Relaxed structures from a DFT study of atomic H adsorbed on Ni/Si-terminated NiSi(111) precovered with 5.2 CH3 per nm²

They can include metastable forms and reference structures, such as a clean host or a free molecule. Learned potentials proposed many of the starting structures, and made any amorphous part.

A slab (C6H19Ni42Si48), relaxed in rev-vdW-DF2 with the first 51 atoms held:
115
Lattice="12.2077 0 0 -3.6401 9.4845 0 0 0 25" pbc="T T F"
Si 10.925 0.632 6
Si 5.643 3.794 6
Si 0.36 6.955 6
Ni 10.224 2.833 6.214
Ni 4.942 5.995 6.214
Ni -0.341 9.156 6.214
Si 5.426 0.475 6.349
Si 0.144 3.637 6.349
Si 7.069 6.798 6.349
Si 1.746 1.488 6.425
Si 8.671 4.65 6.425
Si 3.389 7.811 6.425
Ni 3.874 2.291 6.56
Ni -1.409 5.453 6.56
Ni 5.516 8.614 6.56
Si 8.455 1.331 6.774
Si 3.172 4.492 6.774
Si -2.11 7.654 6.774
Ni 6.365 2.25 7.511
Ni 1.083 5.412 7.511
Ni 8.008 8.573 7.511
Ni -0.119 1.743 7.78
Ni 6.806 4.905 7.78
Ni 1.523 8.066 7.78
Si 9.998 2.662 8.517
Si 4.716 5.824 8.517
Si -0.567 8.985 8.517
Ni 2.372 1.702 8.731
Ni 9.297 4.863 8.731
Ni 4.015 8.025 8.731
Si 6.102 0.357 8.942
Si 4.499 2.505 8.866
Si 0.82 3.518 8.942
Si -0.783 5.667 8.866
Si 7.745 6.68 8.942
Si 6.142 8.828 8.866
Ni 8.229 1.16 9.077
Ni 2.947 4.321 9.077
Ni -2.336 7.483 9.077
Si 0.603 0.2 9.291
Si 7.528 3.361 9.291
Si 2.246 6.522 9.291
Ni 10.721 1.119 10.028
Ni 5.438 4.28 10.028
Ni 0.156 7.441 10.028
Ni 4.236 0.612 10.296
Ni -1.046 3.773 10.296
Ni 5.879 6.934 10.296
Si 2.147 1.531 11.033
Si 9.072 4.692 11.033
Si 3.789 7.854 11.033
Ni 6.72 0.585 11.199
Ni 8.351 6.899 11.245
Ni 1.427 3.744 11.255
Si 8.865 1.355 11.44
Si 3.575 4.526 11.432
Si -0.138 5.559 11.42
Ni 0.393 0.003 11.534
Si 5.149 2.397 11.46
Ni 7.312 3.157 11.534
Si -1.705 7.688 11.451
Si 6.799 8.714 11.451
Ni 2.02 6.37 11.579
Si -0.31 2.215 11.75
Si 1.34 8.568 11.739
Si 6.608 5.376 11.761
Ni 9.725 3.104 12.706
Ni 4.439 6.283 12.693
Ni -0.796 9.421 12.733
Ni -2.01 5.802 12.84
Ni 4.919 8.966 12.843
Ni 3.286 2.652 12.871
Si 6.546 0.381 13.548
Ni 5.771 2.573 13.642
Si 1.222 3.415 13.623
Ni 0.427 5.642 13.603
Si 8.142 6.593 13.616
Ni 7.425 8.852 13.63
Si 0.912 0.266 13.833
Si 7.826 3.503 13.821
Ni -0.555 1.909 13.907
Ni 6.338 5.108 13.919
Si 2.507 6.296 13.885
Ni 1.189 8.178 13.899
Si 9.518 1.109 14.185
Si -1.021 7.445 14.168
Si 4.192 1.008 14.31
Si -1.164 4.16 14.317
Si 4.207 4.293 14.269
Si 5.786 7.366 14.31
H 2.405 7.676 14.858
C 8.933 1.254 16.015
C -1.543 7.561 16.018
C 3.744 4.349 16.14
H 8.065 0.608 16.204
C 3.962 0.992 16.2
C -1.452 4.186 16.199
H -2.456 6.979 16.205
C 5.522 7.391 16.197
H 8.656 2.282 16.283
H 2.785 3.84 16.319
H -1.729 8.596 16.331
H 9.738 4.53 16.442
H 2.971 1.379 16.481
H 3.656 5.382 16.501
H 4.485 7.656 16.457
H 10.897 3.184 16.625
H 5.75 6.405 16.627
H -0.728 7.153 16.638
H 0.428 9.457 16.596
H 9.76 0.938 16.671
H 4.732 1.623 16.666
H 4.53 3.847 16.724
H -0.729 4.865 16.67
H 6.198 8.127 16.655

A slab (C6H19Ni42Si48), relaxed in rev-vdW-DF2 with the first 51 atoms held:
115
Lattice="12.2077 0 0 -3.6401 9.4845 0 0 0 25" pbc="T T F"
Si 10.925 0.632 6
Si 5.643 3.794 6
Si 0.36 6.955 6
Ni 10.224 2.833 6.214
Ni 4.942 5.995 6.214
Ni -0.341 9.156 6.214
Si 5.426 0.475 6.349
Si 0.144 3.637 6.349
Si 7.069 6.798 6.349
Si 1.746 1.488 6.425
Si 8.671 4.65 6.425
Si 3.389 7.811 6.425
Ni 3.874 2.291 6.56
Ni -1.409 5.453 6.56
Ni 5.516 8.614 6.56
Si 8.455 1.331 6.774
Si 3.172 4.492 6.774
Si -2.11 7.654 6.774
Ni 6.365 2.25 7.511
Ni 1.083 5.412 7.511
Ni 8.008 8.573 7.511
Ni -0.119 1.743 7.78
Ni 6.806 4.905 7.78
Ni 1.523 8.066 7.78
Si 9.998 2.662 8.517
Si 4.716 5.824 8.517
Si -0.567 8.985 8.517
Ni 2.372 1.702 8.731
Ni 9.297 4.863 8.731
Ni 4.015 8.025 8.731
Si 6.102 0.357 8.942
Si 4.499 2.505 8.866
Si 0.82 3.518 8.942
Si -0.783 5.667 8.866
Si 7.745 6.68 8.942
Si 6.142 8.828 8.866
Ni 8.229 1.16 9.077
Ni 2.947 4.321 9.077
Ni -2.336 7.483 9.077
Si 0.603 0.2 9.291
Si 7.528 3.361 9.291
Si 2.246 6.522 9.291
Ni 10.721 1.119 10.028
Ni 5.438 4.28 10.028
Ni 0.156 7.441 10.028
Ni 4.236 0.612 10.296
Ni -1.046 3.773 10.296
Ni 5.879 6.934 10.296
Si 2.147 1.531 11.033
Si 9.072 4.692 11.033
Si 3.789 7.854 11.033
Ni 6.705 0.58 11.244
Ni 1.435 3.738 11.237
Ni 8.352 6.892 11.227
Si 5.144 2.393 11.434
Si -1.704 7.677 11.444
Si 8.867 1.345 11.451
Ni 7.318 3.129 11.504
Si 3.59 4.527 11.46
Si -0.127 5.553 11.454
Ni 2.037 6.319 11.532
Si 6.796 8.706 11.469
Ni -3.254 9.479 11.536
Si -0.307 2.218 11.749
Si 6.604 5.37 11.791
Si 1.334 8.539 11.753
Ni 9.73 3.125 12.699
Ni 4.455 6.287 12.715
Ni -0.852 9.44 12.711
Ni 3.289 2.654 12.849
Ni -2.012 5.812 12.852
Ni 4.918 8.966 12.852
Si 6.5 0.267 13.611
Ni 5.788 2.522 13.597
Si 1.221 3.428 13.606
Ni 0.502 5.704 13.627
Si 8.146 6.644 13.603
Si 7.813 3.523 13.749
Ni 7.392 8.863 13.665
Si 0.876 0.295 13.835
Si 2.547 6.655 13.823
Ni -0.58 1.938 13.904
Ni 1.059 8.261 13.907
Ni 6.374 5.164 14.033
Si 9.492 1.144 14.184
Si 4.281 4.3 14.22
Si -1.064 7.439 14.2
Si 4.15 1.04 14.309
Si -1.118 4.204 14.309
Si 5.74 7.38 14.405
H 6.259 5.113 15.524
C 8.886 1.399 15.994
C 3.589 4.385 16.008
C -1.628 7.576 16.036
H 2.618 3.879 16.101
H 7.9 0.948 16.168
C 3.886 1.04 16.195
H 8.814 2.466 16.241
C -1.376 4.228 16.195
H -2.543 6.995 16.22
C 5.3 7.628 16.24
H 3.463 5.424 16.341
H -1.823 8.617 16.326
H 4.406 8.257 16.356
H 2.882 1.408 16.461
H 9.821 4.575 16.46
H 4.008 0.026 16.601
H -1.224 3.226 16.621
H -0.641 4.908 16.649
H 9.617 0.939 16.678
H 4.637 1.689 16.668
H 4.318 3.899 16.674
H 5.13 6.663 16.73
H -0.823 7.186 16.68
H 6.141 8.123 16.748

A slab (C6H19Ni42Si48), relaxed in rev-vdW-DF2 with the first 51 atoms held:
115
Lattice="12.2077 0 0 -3.6401 9.4845 0 0 0 25" pbc="T T F"
Si 10.925 0.632 6
Si 5.643 3.794 6
Si 0.36 6.955 6
Ni 10.224 2.833 6.214
Ni 4.942 5.995 6.214
Ni -0.341 9.156 6.214
Si 5.426 0.475 6.349
Si 0.144 3.637 6.349
Si 7.069 6.798 6.349
Si 1.746 1.488 6.425
Si 8.671 4.65 6.425
Si 3.389 7.811 6.425
Ni 3.874 2.291 6.56
Ni -1.409 5.453 6.56
Ni 5.516 8.614 6.56
Si 8.455 1.331 6.774
Si 3.172 4.492 6.774
Si -2.11 7.654 6.774
Ni 6.365 2.25 7.511
Ni 1.083 5.412 7.511
Ni 8.008 8.573 7.511
Ni -0.119 1.743 7.78
Ni 6.806 4.905 7.78
Ni 1.523 8.066 7.78
Si 9.998 2.662 8.517
Si 4.716 5.824 8.517
Si -0.567 8.985 8.517
Ni 2.372 1.702 8.731
Ni 9.297 4.863 8.731
Ni 4.015 8.025 8.731
Si 6.102 0.357 8.942
Si 4.499 2.505 8.866
Si 0.82 3.518 8.942
Si -0.783 5.667 8.866
Si 7.745 6.68 8.942
Si 6.142 8.828 8.866
Ni 8.229 1.16 9.077
Ni 2.947 4.321 9.077
Ni -2.336 7.483 9.077
Si 0.603 0.2 9.291
Si 7.528 3.361 9.291
Si 2.246 6.522 9.291
Ni 10.721 1.119 10.028
Ni 5.438 4.28 10.028
Ni 0.156 7.441 10.028
Ni 4.236 0.612 10.296
Ni -1.046 3.773 10.296
Ni 5.879 6.934 10.296
Si 2.147 1.531 11.033
Si 9.072 4.692 11.033
Si 3.789 7.854 11.033
Ni 6.705 0.573 11.24
Ni 8.361 6.902 11.234
Ni 1.427 3.743 11.272
Si 8.858 1.349 11.44
Si 5.163 2.394 11.442
Si -0.12 5.553 11.449
Si -1.699 7.687 11.442
Si 6.798 8.713 11.448
Ni 0.391 0.008 11.544
Ni 7.32 3.16 11.533
Si 3.583 4.52 11.454
Ni 2.042 6.317 11.548
Si -0.331 2.212 11.738
Si 6.626 5.381 11.746
Si 1.325 8.538 11.755
Ni 9.723 3.107 12.693
Ni 4.461 6.272 12.719
Ni -0.847 9.442 12.718
Ni 3.302 2.634 12.843
Ni -1.974 5.806 12.86
Ni 4.923 8.962 12.85
Si 6.51 0.285 13.612
Ni 5.795 2.533 13.625
Si 1.253 3.333 13.607
Si 8.172 6.614 13.605
Ni 7.41 8.869 13.632
Ni 0.517 5.687 13.662
Si 7.832 3.458 13.833
Si 2.59 6.79 13.795
Si 0.884 0.258 13.858
Ni -0.557 1.943 13.911
Ni 6.391 5.106 13.908
Ni 1.044 8.292 13.923
Si 9.509 1.122 14.187
Si 4.284 4.268 14.171
Si -1.06 7.441 14.215
Si 4.155 1.058 14.326
Si -1.197 4.181 14.309
Si 5.812 7.356 14.323
H 1.483 4.8 14.53
C 8.955 1.253 16.028
C 3.693 4.437 15.996
C -1.612 7.565 16.055
H 8.052 0.653 16.209
C 3.874 1.081 16.21
H 2.848 3.77 16.216
C -1.414 4.213 16.201
H 3.394 5.465 16.243
H -2.579 7.071 16.225
C 5.528 7.373 16.206
H 8.738 2.288 16.323
H -1.702 8.611 16.376
H 2.838 1.367 16.454
H 9.822 4.647 16.48
H 4.508 7.709 16.452
H 4.073 0.09 16.64
H 10.86 3.199 16.619
H 4.536 4.16 16.649
H -0.616 4.822 16.648
H 5.677 6.37 16.628
H 9.769 0.874 16.666
H 4.559 1.802 16.677
H -0.848 7.079 16.682
H 6.248 8.056 16.677

A slab (C6H19Ni42Si48), relaxed in rev-vdW-DF2 with the first 51 atoms held:
115
Lattice="12.2077 0 0 -3.6401 9.4845 0 0 0 25" pbc="T T F"
Si 10.925 0.632 6
Si 5.643 3.794 6
Si 0.36 6.955 6
Ni 10.224 2.833 6.214
Ni 4.942 5.995 6.214
Ni -0.341 9.156 6.214
Si 5.426 0.475 6.349
Si 0.144 3.637 6.349
Si 7.069 6.798 6.349
Si 1.746 1.488 6.425
Si 8.671 4.65 6.425
Si 3.389 7.811 6.425
Ni 3.874 2.291 6.56
Ni -1.409 5.453 6.56
Ni 5.516 8.614 6.56
Si 8.455 1.331 6.774
Si 3.172 4.492 6.774
Si -2.11 7.654 6.774
Ni 6.365 2.25 7.511
Ni 1.083 5.412 7.511
Ni 8.008 8.573 7.511
Ni -0.119 1.743 7.78
Ni 6.806 4.905 7.78
Ni 1.523 8.066 7.78
Si 9.998 2.662 8.517
Si 4.716 5.824 8.517
Si -0.567 8.985 8.517
Ni 2.372 1.702 8.731
Ni 9.297 4.863 8.731
Ni 4.015 8.025 8.731
Si 6.102 0.357 8.942
Si 4.499 2.505 8.866
Si 0.82 3.518 8.942
Si -0.783 5.667 8.866
Si 7.745 6.68 8.942
Si 6.142 8.828 8.866
Ni 8.229 1.16 9.077
Ni 2.947 4.321 9.077
Ni -2.336 7.483 9.077
Si 0.603 0.2 9.291
Si 7.528 3.361 9.291
Si 2.246 6.522 9.291
Ni 10.721 1.119 10.028
Ni 5.438 4.28 10.028
Ni 0.156 7.441 10.028
Ni 4.236 0.612 10.296
Ni -1.046 3.773 10.296
Ni 5.879 6.934 10.296
Si 2.147 1.531 11.033
Si 9.072 4.692 11.033
Si 3.789 7.854 11.033
Ni 6.714 0.576 11.233
Ni 8.351 6.894 11.232
Ni 1.415 3.732 11.258
Si 8.869 1.365 11.432
Si 5.154 2.393 11.45
Si 3.578 4.517 11.45
Si -1.708 7.676 11.441
Ni 7.315 3.161 11.53
Si -0.132 5.556 11.451
Ni 2.035 6.313 11.534
Si 6.791 8.714 11.472
Ni -3.265 9.48 11.545
Si 1.344 8.534 11.741
Si -0.329 2.212 11.765
Si 6.617 5.381 11.755
Ni 9.727 3.123 12.727
Ni 4.445 6.29 12.706
Ni -0.795 9.438 12.672
Ni 3.277 2.643 12.853
Ni -2.007 5.806 12.854
Ni 4.928 8.994 12.867
Si 6.49 0.274 13.591
Ni 5.778 2.549 13.631
Si 1.211 3.426 13.625
Ni 0.495 5.689 13.631
Si 8.146 6.618 13.61
Ni 7.454 8.88 13.677
Si 0.977 0.365 13.767
Si 7.811 3.528 13.812
Si 2.538 6.628 13.826
Ni 6.34 5.131 13.917
Ni 1.077 8.257 13.903
Ni -0.584 1.92 13.957
Si 9.36 1.22 14.192
Si 4.228 4.285 14.196
Si -1.045 7.442 14.184
Si 4.165 1.038 14.315
Si -1.132 4.207 14.342
Si 5.792 7.386 14.324
H 10.983 0.67 14.829
C 8.787 1.335 16.023
C 3.64 4.417 16.026
C -1.63 7.61 16.012
H 7.731 1.047 16.121
C 3.869 1.05 16.197
H 2.731 3.824 16.199
C -1.42 4.266 16.224
H -2.538 7.019 16.196
C 5.498 7.395 16.206
H 3.429 5.454 16.317
H -1.842 8.652 16.283
H 2.846 1.379 16.439
H 8.896 2.358 16.406
H 9.769 4.604 16.466
H 4.509 7.813 16.451
H 4.025 0.048 16.62
H 9.4 0.668 16.647
H 5.56 6.377 16.616
H 4.581 1.738 16.672
H 10.947 3.273 16.67
H 4.443 4.033 16.676
H -0.701 4.962 16.679
H -0.826 7.242 16.669
H 6.273 8.003 16.694

A slab (C6H18Ni42Si48), relaxed in rev-vdW-DF2 with the first 51 atoms held:
114
Lattice="12.2077 0 0 -3.6401 9.4845 0 0 0 25" pbc="T T F"
Si 10.925 0.632 6
Si 5.643 3.794 6
Si 0.36 6.955 6
Ni 10.224 2.833 6.214
Ni 4.942 5.995 6.214
Ni -0.341 9.156 6.214
Si 5.426 0.475 6.349
Si 0.144 3.637 6.349
Si 7.069 6.798 6.349
Si 1.746 1.488 6.425
Si 8.671 4.65 6.425
Si 3.389 7.811 6.425
Ni 3.874 2.291 6.56
Ni -1.409 5.453 6.56
Ni 5.516 8.614 6.56
Si 8.455 1.331 6.774
Si 3.172 4.492 6.774
Si -2.11 7.654 6.774
Ni 6.365 2.25 7.511
Ni 1.083 5.412 7.511
Ni 8.008 8.573 7.511
Ni -0.119 1.743 7.78
Ni 6.806 4.905 7.78
Ni 1.523 8.066 7.78
Si 9.998 2.662 8.517
Si 4.716 5.824 8.517
Si -0.567 8.985 8.517
Ni 2.372 1.702 8.731
Ni 9.297 4.863 8.731
Ni 4.015 8.025 8.731
Si 6.102 0.357 8.942
Si 4.499 2.505 8.866
Si 0.82 3.518 8.942
Si -0.783 5.667 8.866
Si 7.745 6.68 8.942
Si 6.142 8.828 8.866
Ni 8.229 1.16 9.077
Ni 2.947 4.321 9.077
Ni -2.336 7.483 9.077
Si 0.603 0.2 9.291
Si 7.528 3.361 9.291
Si 2.246 6.522 9.291
Ni 10.721 1.119 10.028
Ni 5.438 4.28 10.028
Ni 0.156 7.441 10.028
Ni 4.236 0.612 10.296
Ni -1.046 3.773 10.296
Ni 5.879 6.934 10.296
Si 2.147 1.531 11.033
Si 9.072 4.692 11.033
Si 3.789 7.854 11.033
Ni 6.711 0.576 11.237
Ni 1.428 3.738 11.237
Ni 8.353 6.899 11.238
Si 8.865 1.355 11.449
Si 3.582 4.516 11.449
Si -1.701 7.677 11.449
Si 5.158 2.392 11.452
Ni 7.32 3.157 11.533
Si -0.125 5.553 11.452
Ni 2.038 6.318 11.532
Si 6.8 8.715 11.452
Ni -3.245 9.479 11.532
Si -0.307 2.215 11.751
Si 6.618 5.377 11.751
Si 1.336 8.538 11.751
Ni 9.729 3.118 12.708
Ni 4.447 6.279 12.708
Ni -0.836 9.441 12.707
Ni 3.283 2.642 12.848
Ni -2 5.803 12.848
Ni 4.925 8.966 12.849
Si 6.508 0.275 13.609
Ni 5.782 2.537 13.632
Si 1.226 3.437 13.608
Ni 0.5 5.699 13.631
Si 8.151 6.599 13.61
Ni 7.425 8.86 13.631
Si 0.899 0.315 13.823
Si 7.824 3.474 13.826
Si 2.542 6.637 13.825
Ni -0.569 1.94 13.909
Ni 6.356 5.101 13.909
Ni 1.073 8.262 13.909
Si 9.515 1.116 14.192
Si 4.232 4.277 14.191
Si -1.05 7.439 14.191
Si 4.158 1.038 14.316
Si -1.123 4.2 14.316
Si 5.801 7.361 14.317
C 8.947 1.256 16.027
C 3.661 4.412 16.025
C -1.622 7.575 16.025
H 8.02 0.694 16.205
C 3.87 1.044 16.199
H 2.751 3.822 16.204
C -1.4 4.211 16.2
H -2.514 6.961 16.21
C 5.515 7.372 16.199
H 8.776 2.299 16.324
H 3.456 5.45 16.317
H -1.856 8.609 16.309
H 2.85 1.377 16.444
H 4.503 7.731 16.445
H 9.781 4.522 16.45
H 4.019 0.037 16.615
H -1.226 3.211 16.622
H 5.639 6.363 16.617
H 9.743 0.842 16.667
H 4.59 1.722 16.678
H 4.467 4.026 16.668
H -0.695 4.91 16.671
H -0.804 7.218 16.671
H 6.25 8.035 16.677
